LiSr4Fe3O12 (Im-3m), neutral O-site vacancy (next to 1 Fe), calculated in a cell of 40 atoms / HSE06 (remark: doubtful) / net spin moment of the cell: 20 μB